Compound & Case & Functional & Remark & Quadrupole coupling C_Q of ¹¹⁵In [MHz] & Field-gradient asymmetry η \\
\hline
InGaZnO$_{4}$ (amorphous, quench rate = 270 K/ps) & In atom (bonded to 6 O; 3.83 Å from the defect) at interstitial H (charge -1; as a hydroxyl; nearest metals Zn at 2.4 Å, Ga at 2.4 Å, Ga at 2.8 Å, Ga at 3.4 Å and Ga at 3.6 Å) & r2SCAN & such values missed their lab check, which had only other elements; a learned potential made the glass; metals trap two of the electrons, and in HSE06 such forms are almost never as stable as charge +1; includes a lasting rearrangement of the glass & -113 & 0.58 \\